First-principles data

[r2SCAN+rVV10] rhombohedral Sc2H3Cl2 (space group R-3m, #166): electronic DOS g(E_F) = 0.429 per eV per atom
[DFT (r2SCAN)] LiPd (space group P-6m2): electronic DOS g(E_F) = 0.271 per eV per atom
[DFT (r2SCAN)] tetragonal NbO2 (space group I41/amd, #141): electronic DOS g(E_F) = 0.239 per eV per atom
[DFT (r2SCAN)] rhombohedral K2LaAu2Se2 (space group R-3m, #166): electronic DOS g(E_F) = 0.065 per eV per atom
[DFT (r2SCAN)] RhPdH4 (space group P4/mmm): electronic DOS g(E_F) = 0.20 per eV per atom
[DFT (r2SCAN)] Ca2ZnGe3 (space group P63/mmc): electronic DOS g(E_F) = 0.108 per eV per atom
[DFT (r2SCAN)] hexagonal Cu2Al (space group P-62m, #189): electronic DOS g(E_F) = 0.299 per eV per atom
[r2SCAN+rVV10] PdCl3 (space group Immm): electronic DOS g(E_F) = 0.379 per eV per atom
[DFT (r2SCAN)] tetragonal CaAu2Ge2 (space group I4/mmm, #139): electronic DOS g(E_F) = 0.276 per eV per atom
[DFT (r2SCAN)] LaYb (space group Pm-3m): electronic DOS g(E_F) = 1.40 per eV per atom
[DFT (r2SCAN)] Pa3Ir (space group I-42m): electronic DOS g(E_F) = 1.55 per eV per atom
[r2SCAN+rVV10] tetragonal Cs2SeI4 (space group I4/mmm, #139): electronic DOS g(E_F) = 0.178 per eV per atom
[DFT (r2SCAN)] tetragonal UCo2B2 (space group I4/mmm, #139): electronic DOS g(E_F) = 0.335 per eV per atom
[DFT (r2SCAN)] tetragonal CaMgBi2 (space group P4/nmm, #129): electronic DOS g(E_F) = 0.203 per eV per atom
[DFT (r2SCAN)] tetragonal Ba3Ag2 (space group I4/mmm, #139): electronic DOS g(E_F) = 0.97 per eV per atom
[DFT (r2SCAN)] orthorhombic HfBeB (space group Pmmm, #47): electronic DOS g(E_F) = 0.37 per eV per atom